Calculations on Ni2GeSi (0 0 1) (P2_1/m, #11) (slab thickness = 17.3 Å) with PBE yield a surface energy per unit area of 1.34 J m-2.